DFT results

Pt$_{4}$O$_{4}$SeS$_{3}$ in P3m1 | DFT-LDA (remark: doubtful: it includes the strain energy of another functional's geometry) | energy of formation -0.55 eV per atom
ordered Cd0.75Zn0.25Te0.25S0.25Se0.5 in No. 8 | DFT (PBEsol) | calculated band gap 0.55 eV
Sc3AlN4 in R-3m, (11-20) surface, 7.8 Å film | DFT (PBE) | calculated band gap 0.28 eV
PbGeO$_{3}$(001) in C2/m, 13.4 Å thick film | DFT (PBEsol) | surface energy 0.35 J/m²
ordered Sb$_{2}$Se$_{0.5}$Te$_{2.5}$(010) in C2/m, 6.3 Å thick film | DFT (r2SCAN) | calculated band gap 0.00 eV
InCu$_{2}$ScO$_{4}$(010) in C2/m, 4.8 Å thick film | MACE-MPA-0 (machine-learned potential) | surface energy 0.99 J/m²
α-cristobalite SiO2 in P41212, (001) surface, 8.5 Å film | PET-MAD-S 1.6 (machine-learned potential) | surface energy 2.18 J/m² [measured: SiO2 (amorphous): mean surface energy = 0.259 J/m² (296 K, heat of solution)]
Ge5C in Imm2 | DFT (PBE) | calculated band gap 0.00 eV
SnHfO$_{4}$ in P$\bar{3}$m1, $\mathrm{P_{O}}$ defect (next to 3 Sn), 1/16 substitution | PBE+D3(BJ) | lattice constant a 3.244 Å | lattice constant c 9.758 Å | mean distance from the doped site to its 3 nearest neighbours 2.582 Å | change in volume per atom 7.432 %
V$_{2}$Cd$_{2}$O$_{7}$(110) in C2/m, 16.3 Å thick film | DFT (PBEsol) | surface energy 0.46 J/m²
Y2HfSiO7 in Cm, (010) surface, 4.6 Å film | DFT (PBEsol) | surface energy 1.31 J/m²
Re$_{2}$Y(10$\bar{1}$0) in P6$_{3}$/mmc, 9.4 Å thick film | AM05 | work function 2.46 eV
CSi$_{3}$ in P3m1 | PBE+D3(BJ) | density of states within about 0.2 eV of the Fermi level 0.216 states/eV per atom | mean Fermi velocity 4.915 10⁵ m/s
BiSbTe$_{3}$, $\mathrm{Si_{Sb}}$ defect in a sheet, biaxial strain ε$_{∥}$ = +0.8%, Si doping level 14.3% | WC (remark: doubtful) | net spin moment of the cell 0.490 μB | largest spin moment on one atom 0.078 μB
BiGeSbTe4, nanosheet | DFT (PBEsol) | lattice constant a 4.218 Å | lattice constant b 7.315 Å | mean distance to the nearest neighbour 2.945 Å | height between the outermost atoms 11.03 Å | mean distance from Ge to its 3 nearest neighbours 2.803 Å
Ag$_{2}$Se(100) in Cmcm, 4.6 Å thick film | DFT (PBEsol) | surface energy 0.36 J/m²
ReSTe(001) in F$\bar{4}$3m, 5.1 Å thick film | hybrid DFT (HSE06) | calculated band gap 0.00 eV
MnSbS$_{2}$Br(010) in C2/m, 7.6 Å thick film | DFT (PBE) | net moment 1.00 μB per atom
ordered PbS$_{0.5}$Se$_{0.5}$(11$\bar{2}$0) in R$\bar{3}$m, 6.5 Å thick film | DFT (PBEsol) (remark: doubtful: it includes the strain energy of another functional's geometry) | surface energy 0.62 J/m²
Sc$_{2}$Ge$_{2}$Se$_{2}$S$_{3}$ in P3m1 | LDA (VWN) | mean electron mass 0.28 electron masses
NiPdSi$_{2}$(001) in P2$_{1}$/m, 5.9 Å thick film | MACE-MPA-0 (machine-learned potential) | surface energy 1.49 J/m²
BiSb$_{3}$Se$_{3}$Te$_{3}$ in Cm, neutral $\mathrm{Sb_{Se}}$ defect (next to 3 Sb), 30-atom supercell | PBE0 (remark: doubtful: the step to a band edge, which was taken from another method's bands, may not hold here) | calculated gap between filled and empty levels 0.000 eV
NbAlO$_{4}$(010) in Pnc2, 6.9 Å thick film | DFT (PBEsol) | surface energy 1.81 J/m²
Cu2NI in C2, (100) surface, 4.7 Å film | RPBE | surface energy 0.19 J/m²
Nb, slab model of the (110) surface, around 12 angstroms thick, outermost niobium swapped out for iron | DFT (PBE) | mean distance to the nearest neighbour 2.594 Å | height between the outermost atoms 8.546 Å | distance from a replaced site to the nearest atom of the rest of the film 2.527 Å
MgZnSSe in P3m1, (11-20) surface, 12.1 Å film | DFT (r2SCAN) | calculated band gap 3.00 eV
ZnMnS$_{2}$ in Cm | DFT-LDA | largest spin moment on one atom 3.957 μB
KInS2 in R-3m, (11-20) surface, 3.9 Å film | DFT (PBEsol) (remark: doubtful: it includes the strain energy of another functional's geometry) | surface energy 0.23 J/m²
ordered Sn$_{0.25}$Ge$_{0.125}$Si$_{0.625}$ in Cmm2, $\mathrm{Sb_{Si}}$ defect (site 3 of 3), 1/20 substitution | DFT (PBE) | calculated gap between filled and empty levels 0.000 eV | calculated widest gap near the Fermi level 0.216 eV
Pt$_{2}$Ge in P31m, $\mathrm{Al_{Ge}}$ defect (site 2 of 2), 1/9 substitution | DFT (PBE) | lattice constant a 6.799 Å | lattice constant c 3.557 Å | mean distance from the doped site to its 9 nearest neighbours 2.592 Å | change in volume per atom -0.193 %
GaB$_{2}$Al$_{3}$N$_{6}$ in P31m | DFT (PBEsol) | energy of formation -1.10 eV per atom
Li6CdCl8 in Fm-3m | PBEsol+D3(BJ) | Poisson's ratio (Hill average) 0.220 | longitudinal speed of sound in a polycrystal 4.941 km/s | transverse speed of sound in a polycrystal 2.960 km/s | elastic Debye temperature 377.8 K